Relaxed structures from a DFT study of interstitial Zn in Al7BN8 (Cm)

They can include metastable forms and reference structures, such as a clean host or a free molecule. Learned potentials proposed many of the starting structures, and made any amorphous part.

A periodic cell (Al105B15N120Zn, charge -1, atomic moments summing to 0.6 μB), relaxed in r2SCAN with forces of up to 0.12 eV/Å left:
241
Lattice="9.7746 -9.1373 5.2844 -9.7746 -9.1373 -5.2844 4.8652 -9.1373 -10.5552" pbc="T T T"
Al 0.037 -22.86 -13.144
Al 0.048 -19.787 -13.139
N -1.865 -19.687 -13.099
N -1.876 -16.87 -13.09
Al 0.039 -16.759 -13.138
Al -4.836 -16.738 -13.139
Al 0.045 -13.693 -13.132
N 0.783 -21.321 -12.287
B -2.45 -18.282 -12.288
N 0.631 -18.271 -12.275
N -4.249 -15.227 -12.274
Al -2.401 -15.207 -12.263
N 0.814 -15.235 -12.308
N -1.958 -12.188 -10.758
N -1.942 -18.284 -10.741
N 2.997 -15.254 -10.7
N 2.939 -21.298 -10.634
Al -0.046 -18.257 -10.561
Al -4.925 -15.228 -10.559
N -1.733 -15.225 -10.557
N 3.105 -24.363 -10.52
Al 0.091 -21.314 -10.533
Al 4.842 -21.313 -10.533
N 3.099 -18.271 -10.521
Al 0.131 -15.228 -10.549
Al -0.068 -12.21 -10.547
N 3.147 -12.168 -10.544
Al 4.855 -9.145 -10.543
Al -2.478 -16.725 -9.729
N 0.722 -13.693 -9.725
Al 2.561 -13.693 -9.698
N 5.471 -25.914 -9.635
Al 2.465 -22.87 -9.631
N 5.467 -22.817 -9.633
N 0.562 -19.759 -9.63
N 5.465 -19.819 -9.625
Al 2.448 -19.748 -9.625
N 0.598 -16.77 -9.631
Al 2.471 -16.775 -9.64
N 5.468 -16.733 -9.623
N -4.304 -13.727 -9.646
N 5.476 -13.736 -9.641
N 0.577 -10.699 -9.633
Al 2.463 -10.708 -9.635
N 5.499 -10.64 -9.643
Al -2.395 -13.798 -9.515
N -1.422 -12.95 -8.136
N -1.932 -16.928 -7.953
Al 0.313 -13.513 -7.956
Al 4.935 -22.852 -7.851
Al 4.928 -19.781 -7.851
Al -0.019 -16.75 -7.875
Al 9.823 -16.746 -7.851
Al -4.85 -13.727 -7.882
Al 4.932 -13.707 -7.861
Al -4.83 -10.672 -7.867
Al 0.004 -10.658 -7.863
Al 4.96 -10.677 -7.874
N 3.015 -22.965 -7.793
N 7.904 -22.721 -7.818
N 7.903 -19.898 -7.815
Al 0.038 -19.806 -7.847
Al 9.815 -19.81 -7.847
N 3.006 -19.657 -7.79
N 2.997 -16.864 -7.786
Al 4.923 -16.759 -7.848
N 7.905 -16.623 -7.795
B -2.907 -15.589 -7.765
N 7.903 -13.835 -7.803
N 3.015 -13.611 -7.818
N -6.74 -10.786 -7.808
N 3.057 -10.772 -7.799
N -1.898 -10.309 -7.778
N 3.017 -7.483 -7.795
N -4.356 -15.401 -7.112
N 0.641 -21.316 -6.99
Al 2.483 -21.314 -6.976
N 5.669 -21.314 -7.026
B 7.321 -21.314 -6.975
N 10.405 -21.318 -6.985
N 0.791 -18.258 -7.01
B 2.427 -18.27 -6.991
N 5.521 -18.269 -6.991
Al 7.366 -18.273 -6.981
N 10.569 -18.277 -6.998
N 0.519 -15.164 -6.983
Al 2.435 -15.224 -6.983
N 5.688 -15.232 -7.012
B 7.322 -15.233 -6.996
N 10.414 -15.228 -6.995
B -7.328 -12.197 -7.017
N -4.211 -12.205 -7.014
N 5.53 -12.194 -7.003
Al 7.371 -12.187 -6.988
N 0.934 -12.08 -6.955
Al -2.382 -11.919 -6.993
N -4.104 -9.117 -7.017
B -2.45 -9.062 -7.033
N 0.627 -9.129 -7.008
Al 2.465 -9.135 -7
N 5.687 -9.148 -7.038
B 2.481 -12.082 -6.945
Zn -1.741 -14.458 -6.765
N 2.978 -18.279 -5.399
N 12.73 -18.287 -5.363
N 7.847 -15.226 -5.404
N -6.788 -12.193 -5.413
N 3.022 -12.159 -5.382
N -1.928 -9.103 -5.379
N 2.947 -6.088 -5.4
N 3.125 -21.315 -5.256
Al 5.017 -21.323 -5.259
Al 0.109 -18.271 -5.253
Al 4.876 -18.283 -5.272
N 7.996 -18.269 -5.252
N 3.096 -15.224 -5.26
Al 4.986 -15.231 -5.263
Al 9.747 -15.229 -5.277
Al -4.887 -12.195 -5.294
Al 4.899 -12.184 -5.276
N 7.989 -12.182 -5.253
N 3.09 -9.155 -5.276
Al 4.964 -9.177 -5.3
N -6.641 -9.137 -5.257
Al -4.765 -9.13 -5.259
Al -0.033 -9.128 -5.288
Al 0.105 -6.08 -5.26
Al 9.874 -18.282 -5.245
N -1.755 -12.16 -5.248
Al 0.14 -12.164 -5.245
Al 0.096 -15.216 -5.119
N -1.725 -15.164 -4.881
N 0.601 -19.82 -4.357
Al 2.484 -19.829 -4.367
N 5.494 -19.776 -4.353
Al 7.381 -19.789 -4.368
N 5.471 -16.772 -4.354
Al 7.359 -16.776 -4.363
Al 2.52 -16.738 -4.351
N 10.363 -16.725 -4.355
Al 12.244 -16.723 -4.352
N -4.278 -13.698 -4.376
Al 2.534 -13.706 -4.351
N 5.479 -13.692 -4.351
Al 7.363 -13.677 -4.362
N 10.356 -13.728 -4.353
N -4.277 -10.69 -4.368
N 5.487 -10.688 -4.356
Al 7.365 -10.677 -4.363
Al -7.266 -10.637 -4.381
Al 2.47 -10.627 -4.36
Al 2.446 -7.659 -4.402
Al -7.287 -7.647 -4.37
N -4.286 -7.584 -4.357
Al -2.403 -7.564 -4.358
N 0.577 -7.632 -4.372
N 5.4 -7.641 -4.412
N 0.599 -4.537 -4.359
Al 2.479 -4.529 -4.369
Al -2.384 -16.784 -4.296
N 0.661 -16.769 -4.323
N 0.679 -13.664 -4.312
Al -2.395 -10.655 -4.345
N 0.59 -10.614 -4.344
Al -2.401 -13.601 -4.224
Al 0.066 -16.777 -2.559
Al 9.816 -16.75 -2.578
Al 4.942 -16.731 -2.568
Al 0.066 -13.676 -2.556
Al 4.947 -13.725 -2.566
Al 9.825 -13.688 -2.573
Al 0.05 -10.671 -2.567
Al 4.921 -10.698 -2.583
Al 4.794 -7.775 -2.648
Al 0.069 -7.606 -2.585
Al 0.071 -4.583 -2.579
N -1.853 -16.921 -2.457
N 7.901 -16.802 -2.522
N 3.034 -16.622 -2.509
N 3.039 -13.833 -2.505
N 7.909 -13.581 -2.517
N 7.897 -10.857 -2.504
N -1.861 -10.768 -2.504
N 3.006 -10.559 -2.527
N 2.926 -7.813 -2.55
N -1.847 -7.484 -2.523
N -1.845 -4.692 -2.518
N 3.016 -4.434 -2.522
N -1.857 -13.507 -2.42
N 0.659 -18.285 -1.701
Al 2.5 -18.278 -1.697
Al -2.384 -15.227 -1.695
N 0.805 -15.227 -1.733
B 2.448 -15.23 -1.713
N 5.53 -15.226 -1.701
Al 7.367 -15.2 -1.689
N 10.573 -15.22 -1.733
B 12.202 -15.221 -1.709
B -2.435 -12.183 -1.675
N 0.646 -12.172 -1.689
Al 2.483 -12.189 -1.692
N 5.691 -12.204 -1.729
B 7.336 -12.196 -1.731
N 5.484 -9.199 -1.714
Al 7.322 -9.249 -1.689
Al -2.394 -9.123 -1.696
N 0.781 -9.148 -1.723
B 2.399 -9.146 -1.732
B -2.423 -6.101 -1.731
N 0.671 -6.096 -1.726
Al 2.517 -6.114 -1.716
Al -2.395 -3.045 -1.7
N 0.823 -3.048 -1.743
N 2.966 -15.228 -0.12
N 7.855 -12.18 -0.106
N 2.956 -9.138 -0.122
Al 0.117 -15.227 0.028
Al 4.868 -15.225 0.012
N 8.006 -15.211 0.034
N 3.126 -12.179 0.027
Al 5.005 -12.184 0.031
Al 9.751 -12.179 0.011
Al 0.108 -9.14 0.033
Al 4.858 -9.147 0.008
N 8.002 -9.125 0.032
Al 0.017 -6.106 -0.012
N 3.118 -6.104 0.027
Al 4.998 -6.132 0.003
Al 0.147 -3.042 0.012
Al 2.485 -13.671 0.914
N 5.491 -13.729 0.928
Al 7.371 -13.727 0.928
Al 2.482 -10.687 0.915
N 5.493 -10.637 0.929
Al 7.373 -10.625 0.933
N 5.504 -7.653 0.926
Al 2.482 -7.59 0.919
Al 2.494 -4.607 0.907
Al 9.84 -10.652 2.709
N 7.927 -10.541 2.77
B 7.345 -9.131 3.588

A periodic cell (Al42B6N48Zn), relaxed in r2SCAN with forces of up to 0.19 eV/Å left:
97
Lattice="9.7657 0 0.0055 4.8829 -9.1373 0.0027 -0.0177 0 -10.5579" pbc="T T T"
N 7.962 -9.11 -10.514
Al 9.843 -9.121 -10.507
Al 14.605 -9.132 -10.531
Al 4.952 -6.121 -10.52
N 12.834 -6.073 -10.512
Al 4.89 -3.042 -10.535
N 7.999 -3.021 -10.527
Al 9.904 -3.024 -10.498
Al 9.831 -6.073 -10.38
N 8.011 -6.027 -10.182
N 5.473 -7.635 -9.61
N 10.397 -7.619 -9.579
Al 12.255 -7.58 -9.598
Al 2.519 -4.558 -9.608
N 5.476 -4.558 -9.631
N 10.43 -4.529 -9.575
Al 2.481 -1.476 -9.61
N 5.485 -1.536 -9.628
Al 7.362 -1.502 -9.622
N 10.366 -1.476 -9.606
Al 7.363 -7.63 -9.548
Al 7.359 -4.47 -9.496
Al 4.949 -7.594 -7.826
Al 9.812 -7.628 -7.818
N 12.799 -7.467 -7.766
N 3.035 -4.685 -7.768
Al 4.94 -4.573 -7.834
Al 9.838 -4.524 -7.816
N 7.909 -1.604 -7.804
Al 4.941 -1.504 -7.844
Al 9.821 -1.518 -7.837
N 3.029 -1.391 -7.785
N 7.898 -7.76 -7.712
N 7.916 -4.366 -7.708
N 5.685 -9.133 -6.995
N 10.409 -9.135 -6.964
Al 12.248 -9.121 -6.967
N 5.548 -6.077 -6.973
N 10.569 -6.087 -7.002
B 12.22 -6.089 -6.981
Al 2.493 -3.029 -6.958
N 5.686 -3.032 -7.012
B 7.336 -3.014 -6.965
N 10.42 -3.013 -6.962
B 2.443 -0.008 -6.969
Al 7.387 -6.053 -6.943
N 7.828 -2.978 -5.455
N 12.757 -6.106 -5.399
N 2.949 -0.037 -5.4
Al 4.883 -6.097 -5.258
Al 9.726 -3.045 -5.253
Al 0.083 -0.027 -5.262
Al 4.845 -0.008 -5.261
N 12.861 -9.118 -5.237
N 7.994 -6.059 -5.183
Al 9.876 -6.079 -5.246
N 3.158 -3.031 -5.244
Al 5.027 -3.036 -5.244
N 5.43 -7.622 -4.357
Al 7.307 -7.635 -4.447
Al 12.185 -7.629 -4.375
Al 2.557 -4.548 -4.41
N 10.483 -4.548 -4.437
N 10.307 -7.629 -4.337
N 5.514 -4.59 -4.319
Al 7.418 -4.486 -4.332
Al 2.464 -1.574 -4.335
N 10.342 -1.557 -4.323
N 5.476 -1.489 -4.333
Al 7.351 -1.469 -4.348
N 8.364 -3.771 -2.865
Al 10.106 -4.378 -2.668
Al 4.743 -7.798 -2.62
N 7.742 -7.724 -2.609
Al 9.719 -7.594 -2.569
Al 4.92 -4.599 -2.564
Al 9.716 -1.608 -2.565
Al 4.934 -1.531 -2.563
N 12.641 -7.694 -2.52
N 3.001 -4.464 -2.516
N 3.049 -1.695 -2.492
N 7.817 -1.166 -2.487
B 6.883 -6.532 -2.159
N 5.45 -6.31 -1.789
N 10.493 -9.096 -1.709
B 12.13 -9.046 -1.74
Al 12.194 -6.071 -1.677
N 10.264 -6.014 -1.69
N 5.555 -3.076 -1.712
B 2.494 -2.988 -1.66
Al 7.369 -2.769 -1.7
N 0.566 -0.083 -1.713
Al 2.4 -0.132 -1.673
N 10.703 -2.975 -1.647
Zn 8.069 -5.222 -1.506
N 12.726 -9.094 -0.089
N 3.035 -3.018 -0.084

A periodic cell (Al42B6N48Zn), relaxed in HSE06 with forces of up to 0.11 eV/Å left:
97
Lattice="9.7657 0 0.0055 4.8829 -9.1373 0.0027 -0.0177 0 -10.5579" pbc="T T T"
Al 4.992 -0.021 -10.552
Al 4.989 -6.102 -10.484
Al 9.747 -6.103 -10.515
N 12.866 -6.098 -10.45
Al 4.851 -3.057 -10.507
N 7.993 -3.062 -10.514
Al 9.868 -3.056 -10.51
N 5.504 -7.676 -9.683
Al 7.357 -7.667 -9.669
Al 12.241 -7.68 -9.694
Al 2.464 -1.473 -9.652
N 10.354 -7.621 -9.626
Al 2.482 -4.572 -9.596
N 5.448 -4.553 -9.58
N 10.366 -4.596 -9.596
Al 7.32 -4.545 -9.628
Al 7.352 -1.57 -9.64
N 5.474 -1.546 -9.623
N 10.349 -1.5 -9.626
N 12.926 -7.865 -7.989
Al 5.015 -7.701 -7.898
Al 9.72 -7.691 -7.869
Al 9.715 -4.546 -7.851
Al 9.778 -1.53 -7.859
N 7.848 -7.812 -7.813
N 7.837 -4.433 -7.792
N 7.901 -1.717 -7.796
Al 4.95 -1.514 -7.847
N 3.023 -1.335 -7.804
Al 5.024 -4.569 -7.717
N 3.08 -4.44 -7.73
Zn 12.089 -6.328 -7.127
N 5.579 -6.202 -7.032
Al 7.414 -6.134 -6.975
N 10.154 -6.118 -7.012
N 5.763 -2.983 -7.019
B 7.326 -3.039 -7.022
N 10.345 -3.045 -6.986
Al 2.363 -2.861 -7.033
N 0.829 -0.06 -6.996
Al 7.366 -0.107 -6.989
B 2.427 -0.004 -7.023
N 5.527 -0.003 -6.983
B 3.495 -4.592 -6.122
N 7.85 -3.045 -5.377
N 2.972 -0.03 -5.385
Al 4.967 -5.98 -5.284
N 3.049 -3.19 -5.305
Al 5.034 -3.177 -5.301
Al 9.718 -3.044 -5.256
Al 4.874 -0.014 -5.264
Al 4.994 -9.129 -5.25
N 12.869 -9.116 -5.244
N 7.926 -6.107 -5.199
Al 9.778 -6.106 -5.215
N 12.794 -5.904 -5.185
N 5.457 -7.577 -4.353
Al 2.491 -1.576 -4.366
N 5.437 -1.553 -4.376
N 10.379 -1.559 -4.354
Al 7.33 -1.499 -4.369
Al 7.328 -7.606 -4.336
N 10.384 -7.632 -4.346
Al 12.273 -7.611 -4.325
Al 7.4 -4.592 -4.298
N 10.284 -4.551 -4.297
N 5.571 -4.572 -4.222
Al 12.115 -4.508 -4.128
Al 4.95 -7.621 -2.569
Al 9.833 -7.614 -2.564
Al 4.945 -1.568 -2.583
Al 9.824 -1.528 -2.579
N 12.797 -7.736 -2.489
N 7.912 -7.495 -2.501
Al 4.965 -4.562 -2.51
Al 9.788 -4.596 -2.5
N 3.023 -1.69 -2.526
N 7.901 -1.412 -2.534
N 7.909 -4.715 -2.447
N 3.024 -4.42 -2.406
N 5.699 -0.022 -1.752
N 5.697 -6.104 -1.687
B 7.328 -6.093 -1.678
N 10.424 -6.108 -1.678
B 2.445 -3.055 -1.664
N 10.578 -3.054 -1.706
N 5.531 -3.042 -1.66
Al 7.367 -3.048 -1.676
N 0.654 -0.017 -1.738
Al 2.492 -0.017 -1.718
B 7.33 -0.038 -1.726
Al 12.262 -6.107 -1.629
N 7.85 -0.051 -0.189
N 7.865 -6.097 -0.095
N 2.965 -3.037 -0.088
N 3.138 -0.016 -0.001
Al 9.752 -0.018 -0.021

A periodic cell (Al42B6N48Zn, charge -1, net moment 1 μB), relaxed in HSE06:
97
Lattice="9.7657 0 0.0055 4.8829 -9.1373 0.0027 -0.0177 0 -10.5579" pbc="T T T"
N 7.97 -9.106 -10.513
Al 9.852 -9.119 -10.511
Al 14.61 -9.129 -10.539
Al 4.968 -6.115 -10.548
N 12.838 -6.069 -10.506
Al 4.896 -3.041 -10.541
N 7.998 -3.011 -10.513
Al 9.901 -3.02 -10.501
Al 9.854 -6.068 -10.365
N 8.032 -6.013 -10.138
N 5.477 -7.63 -9.619
Al 7.367 -7.628 -9.553
N 10.408 -7.623 -9.575
Al 12.267 -7.579 -9.594
Al 2.529 -4.552 -9.604
N 5.476 -4.556 -9.63
N 10.439 -4.515 -9.565
Al 2.485 -1.47 -9.614
N 5.486 -1.533 -9.627
Al 7.367 -1.498 -9.61
N 10.367 -1.474 -9.605
Al 7.358 -4.452 -9.48
Al 4.955 -7.597 -7.831
Al 9.81 -7.629 -7.817
N 12.804 -7.464 -7.76
N 3.038 -4.687 -7.761
Al 4.943 -4.575 -7.832
Al 9.835 -4.524 -7.808
N 7.909 -1.604 -7.79
Al 4.941 -1.506 -7.842
Al 9.819 -1.525 -7.833
N 3.027 -1.394 -7.787
N 7.894 -7.776 -7.721
N 7.911 -4.354 -7.697
B 7.326 -9.136 -6.962
N 10.405 -9.136 -6.962
Al 12.245 -9.124 -6.962
N 5.552 -6.082 -6.979
Al 7.392 -6.056 -6.953
N 10.582 -6.088 -7.01
B 12.221 -6.09 -6.981
Al 2.483 -3.026 -6.953
N 5.685 -3.033 -7.013
N 0.803 -0.001 -7.004
B 7.329 -3.043 -6.925
N 10.409 -3.017 -6.942
N 12.746 -6.107 -5.41
N 7.794 -3.03 -5.42
N 2.933 -0.021 -5.413
Al 9.713 -9.135 -5.254
Al 4.87 -6.101 -5.266
Al 9.891 -6.085 -5.252
Al 0.076 -0.045 -5.268
N 8.029 -6.076 -5.24
Al 9.684 -3.071 -5.228
N 3.147 -3.015 -5.246
Al 5.025 -3.031 -5.249
N 7.969 -0.006 -5.239
N 5.396 -7.641 -4.381
Al 7.291 -7.588 -4.421
Al 12.2 -7.643 -4.375
N 10.489 -4.557 -4.427
Al 2.563 -4.538 -4.408
N 10.331 -7.631 -4.341
N 5.443 -4.581 -4.345
Al 2.458 -1.556 -4.336
N 10.334 -1.568 -4.323
N 5.465 -1.483 -4.333
Al 7.345 -1.502 -4.345
Al 7.363 -4.66 -4.177
N 8.378 -3.773 -2.835
Al 10.105 -4.378 -2.653
Al 4.764 -7.761 -2.621
N 7.809 -7.741 -2.632
Al 9.729 -7.595 -2.575
Al 4.899 -4.596 -2.576
Al 9.725 -1.589 -2.561
Al 4.936 -1.53 -2.561
N 12.648 -7.702 -2.514
B 6.856 -6.418 -2.465
N 2.982 -4.441 -2.506
N 3.047 -1.692 -2.486
N 7.82 -1.166 -2.48
B 12.136 -9.048 -1.75
N 5.426 -6.255 -1.811
N 10.511 -9.1 -1.709
Al 12.201 -6.068 -1.674
N 10.274 -6.018 -1.675
N 5.556 -3.075 -1.718
B 2.493 -2.981 -1.666
Al 7.376 -2.777 -1.692
N 0.58 -0.06 -1.717
Al 2.421 -0.094 -1.683
N 10.709 -2.961 -1.642
Zn 8.055 -5.297 -1.456
N 12.732 -9.094 -0.085
N 3.038 -3.013 -0.086

A periodic cell (Al42B6N48Zn, charge -2), relaxed in HSE06 with forces of up to 0.12 eV/Å left:
97
Lattice="9.7657 0 0.0055 4.8829 -9.1373 0.0027 -0.0177 0 -10.5579" pbc="T T T"
N 7.97 -9.11 -10.507
Al 9.855 -9.122 -10.515
N 12.833 -6.071 -10.5
N 8.011 -3.038 -10.533
Al 9.913 -3.025 -10.508
Al 9.921 -6.077 -10.305
N 8.119 -6.051 -9.916
N 10.44 -7.655 -9.557
N 5.48 -7.627 -9.63
Al 12.291 -7.595 -9.587
N 5.482 -4.563 -9.642
Al 2.545 -4.544 -9.596
Al 2.487 -1.483 -9.616
N 5.491 -1.539 -9.641
Al 7.375 -1.502 -9.644
N 10.371 -1.478 -9.608
Al 7.366 -7.669 -9.505
N 10.462 -4.498 -9.544
Al 7.359 -4.445 -9.463
Al 4.935 -1.504 -7.854
Al 4.957 -7.602 -7.833
Al 9.806 -7.634 -7.81
N 12.812 -7.469 -7.754
N 3.041 -4.687 -7.756
Al 4.94 -4.574 -7.838
Al 9.823 -4.518 -7.794
N 7.911 -1.579 -7.835
Al 9.815 -1.533 -7.827
N 3.025 -1.41 -7.791
N 7.889 -7.814 -7.698
N 7.899 -4.328 -7.703
Al 12.242 -9.136 -6.96
N 5.56 -6.083 -6.996
Al 7.403 -6.056 -6.982
N 10.592 -6.091 -7.021
B 12.225 -6.093 -6.982
N 5.666 -3.029 -7.04
N 0.8 -0.004 -7.006
N 5.517 -0.004 -6.958
B 7.323 -9.124 -6.934
Al 2.464 -3.026 -6.943
B 7.316 -3.042 -6.94
N 10.389 -3.021 -6.911
N 7.757 -3.006 -5.487
N 12.742 -6.11 -5.419
N 2.924 0.001 -5.393
Al 4.861 -6.098 -5.28
N 8.063 -6.07 -5.299
Al 9.909 -6.086 -5.259
Al 5.016 -3.01 -5.27
Al 0.072 -0.052 -5.269
Al 9.703 -9.125 -5.242
Al 9.623 -3.098 -5.165
N 3.135 -2.996 -5.245
N 7.963 -0.026 -5.236
Al 12.215 -7.654 -4.374
N 5.379 -7.642 -4.4
Al 7.279 -7.505 -4.375
N 5.391 -4.561 -4.388
N 10.506 -4.579 -4.411
Al 2.569 -4.528 -4.403
N 10.35 -7.627 -4.339
N 10.334 -1.565 -4.331
Al 2.447 -1.538 -4.335
N 5.465 -1.478 -4.333
Al 7.357 -1.546 -4.329
Al 7.32 -4.738 -4.155
N 8.398 -3.629 -3.036
Al 10.011 -4.398 -2.652
Al 4.78 -7.737 -2.634
N 7.86 -7.705 -2.615
Al 9.753 -7.587 -2.57
B 6.871 -6.255 -2.561
Al 4.887 -4.577 -2.607
Al 9.704 -1.6 -2.58
Al 4.942 -1.522 -2.564
N 12.653 -7.695 -2.509
N 2.982 -4.416 -2.499
N 3.045 -1.68 -2.484
N 7.808 -1.168 -2.451
N 5.397 -6.21 -1.84
N 10.516 -9.095 -1.703
B 12.146 -9.056 -1.741
Al 12.207 -6.051 -1.679
N 5.555 -3.073 -1.733
B 2.481 -2.993 -1.691
N 10.691 -2.979 -1.656
Al 7.392 -2.86 -1.736
N 0.589 -0.053 -1.735
Al 2.433 -0.063 -1.695
N 10.274 -6.013 -1.636
Zn 7.988 -5.519 -1.21
N 12.75 -9.093 -0.093
N 3.044 -3.017 -0.089
Al 14.641 -9.134 0.004
Al 4.983 -6.111 -0.015
Al 4.92 -3.044 -0.002

A periodic cell (Al42B6N48Zn, charge -4), relaxed in HSE06 with forces of up to 0.16 eV/Å left:
97
Lattice="9.7657 0 0.0055 4.8829 -9.1373 0.0027 -0.0177 0 -10.5579" pbc="T T T"
Al 9.75 -6.103 -10.55
Al 9.933 -9.122 -10.529
Al 4.95 -6.091 -10.514
N 12.837 -6.122 -10.484
N 7.926 -2.984 -10.485
N 3.131 0.001 -10.537
Al 9.708 -0.007 -10.522
Al 5.052 -3.025 -10.314
N 3.242 -3.023 -9.943
N 5.496 -7.629 -9.651
N 10.379 -1.538 -9.658
Al 7.37 -7.603 -9.637
N 10.381 -7.583 -9.618
N 5.546 -4.617 -9.569
N 10.353 -4.583 -9.632
Al 7.4 -4.533 -9.586
N 5.586 -1.452 -9.561
Al 12.308 -7.724 -9.533
Al 2.48 -4.647 -9.506
Al 2.477 -1.418 -9.467
Al 7.474 -1.351 -9.512
Al 4.837 -7.655 -7.878
Al 9.718 -1.488 -7.87
N 7.92 -7.702 -7.832
Al 9.839 -7.618 -7.839
Al 4.894 -4.616 -7.817
N 7.906 -4.507 -7.754
Al 9.81 -4.544 -7.831
Al 4.968 -1.492 -7.809
N 12.723 -7.276 -7.673
N 2.983 -4.694 -7.691
N 7.854 -1.871 -7.659
N 3.031 -1.294 -7.711
Al 12.297 -9.122 -7.145
N 5.688 -9.131 -7.037
N 10.419 -9.118 -6.953
N 5.489 -6.134 -6.971
Al 7.332 -6.142 -6.965
N 10.52 -6.062 -6.991
N 5.663 -3.1 -7.012
B 7.321 -3.125 -6.966
Al 2.488 -2.981 -6.977
N 10.408 -3.012 -7.003
B 2.44 -0.002 -6.954
B 12.204 -6.028 -6.921
N 7.776 -9.108 -5.495
N 7.829 -3.129 -5.382
Al 4.992 -9.114 -5.296
N 12.881 -9.098 -5.335
Al 4.8 -6.095 -5.254
Al 9.801 -6.135 -5.272
N 12.67 -6.041 -5.35
Al 4.986 -3.063 -5.268
Al 9.713 -3.057 -5.288
N 3.143 -3.025 -5.285
N 7.926 -6.139 -5.223
Al 4.765 -0.048 -5.24
Al 7.421 -1.494 -4.478
N 10.31 -7.659 -4.36
Al 12.197 -7.635 -4.409
Al 7.302 -4.634 -4.351
N 10.232 -4.598 -4.39
N 5.585 -1.538 -4.449
N 10.261 -1.52 -4.391
Al 7.347 -7.671 -4.328
N 5.456 -7.59 -4.341
N 5.437 -4.598 -4.331
Al 12.134 -4.455 -4.34
Al 2.412 -1.701 -4.152
N 3.468 -0.608 -3.023
Al 5.104 -1.351 -2.688
N 12.787 -7.759 -2.576
Al 9.691 -7.691 -2.6
Al 4.915 -7.63 -2.573
N 2.955 -4.662 -2.58
Al 9.643 -4.692 -2.625
Al 4.847 -4.55 -2.561
Al 9.737 -1.528 -2.614
N 7.836 -1.397 -2.593
N 7.75 -4.661 -2.488
B 1.962 -3.218 -2.546
N 7.796 -7.27 -2.448
B 12.233 -9.08 -1.766
N 10.246 -3.164 -1.835
N 10.658 -9.068 -1.713
Al 7.364 -8.956 -1.72
N 10.343 -6.151 -1.736
Al 12.193 -6.191 -1.679
N 5.615 -6.061 -1.706
B 7.256 -6.017 -1.731
N 5.379 -2.963 -1.657
Al 7.317 -2.981 -1.677
N 0.647 -0.032 -1.727
Zn 3.097 -2.462 -1.222
N 12.765 -9.115 -0.324
N 7.867 -6.047 -0.094
Al 9.837 -3.063 -0.007

A periodic cell (Al42B6N48Zn, charge -3, net moment 1 μB), relaxed in HSE06 with forces of up to 0.16 eV/Å left:
97
Lattice="9.7657 0 0.0055 4.8829 -9.1373 0.0027 -0.0177 0 -10.5579" pbc="T T T"
N 7.982 -9.108 -10.505
Al 9.872 -9.123 -10.519
Al 14.587 -9.13 -10.528
N 12.833 -6.096 -10.487
Al 4.913 -3.038 -10.549
N 8.001 -3.002 -10.508
Al 9.903 -3.023 -10.505
Al 9.92 -6.08 -10.327
N 8.119 -6.024 -9.973
N 10.448 -7.651 -9.566
Al 12.319 -7.662 -9.559
N 5.497 -7.616 -9.64
Al 2.546 -4.56 -9.596
N 5.488 -4.559 -9.637
N 10.462 -4.5 -9.554
Al 2.491 -1.474 -9.612
N 5.503 -1.535 -9.633
N 10.379 -1.485 -9.612
Al 7.405 -1.436 -9.585
Al 7.379 -7.642 -9.525
Al 7.368 -4.435 -9.451
Al 4.913 -7.626 -7.854
Al 9.822 -7.625 -7.819
N 3.042 -4.645 -7.755
Al 4.944 -4.583 -7.831
Al 9.818 -4.513 -7.802
Al 4.954 -1.506 -7.847
Al 9.773 -1.509 -7.843
N 3.037 -1.396 -7.787
N 7.901 -7.805 -7.708
N 12.781 -7.349 -7.704
N 7.902 -4.368 -7.68
N 7.868 -1.737 -7.732
Al 12.276 -9.129 -7.055
N 10.416 -9.133 -6.967
N 5.547 -6.103 -6.995
Al 7.391 -6.076 -6.969
N 10.576 -6.068 -7.014
B 12.221 -6.054 -6.971
N 5.655 -3.045 -7.018
N 0.811 -0.007 -7.009
B 7.33 -9.125 -6.946
B 7.336 -3.052 -6.917
Al 2.464 -3.005 -6.945
N 10.389 -3.005 -6.932
N 7.811 -9.131 -5.395
N 12.741 -6.078 -5.397
N 7.77 -3.053 -5.413
Al 9.708 -9.117 -5.26
Al 4.859 -6.101 -5.276
N 8.055 -6.081 -5.285
Al 9.898 -6.077 -5.258
Al 5.007 -3.019 -5.263
Al 0.067 -0.055 -5.284
N 7.959 -0.018 -5.29
Al 9.651 -3.087 -5.198
N 3.126 -2.989 -5.239
N 5.364 -7.655 -4.403
N 10.348 -7.623 -4.351
Al 12.215 -7.648 -4.409
Al 7.262 -7.504 -4.361
N 5.388 -4.564 -4.371
N 10.498 -4.564 -4.412
Al 2.565 -4.519 -4.392
Al 7.34 -1.517 -4.375
N 10.332 -1.565 -4.328
Al 2.45 -1.526 -4.334
N 5.454 -1.474 -4.346
Al 7.323 -4.753 -4.128
N 8.389 -3.754 -2.887
Al 4.772 -7.746 -2.635
N 7.863 -7.739 -2.618
N 12.651 -7.7 -2.554
Al 9.751 -7.593 -2.579
Al 4.886 -4.588 -2.594
Al 10.064 -4.4 -2.64
Al 9.713 -1.596 -2.572
Al 4.937 -1.525 -2.572
B 6.857 -6.304 -2.533
N 2.977 -4.422 -2.49
N 3.044 -1.684 -2.483
N 7.812 -1.181 -2.518
B 12.152 -9.062 -1.772
N 5.365 -6.224 -1.831
N 10.504 -9.106 -1.726
Al 12.224 -6.08 -1.673
N 5.555 -3.07 -1.73
B 2.49 -2.989 -1.675
Al 7.388 -2.815 -1.712
N 0.582 -0.057 -1.72
Al 2.428 -0.071 -1.681
N 10.294 -6.025 -1.649
N 10.704 -2.97 -1.645
Zn 8.005 -5.41 -1.292
N 12.714 -9.094 -0.236
N 3.051 -3.017 -0.082
Al 4.982 -6.11 -0.007
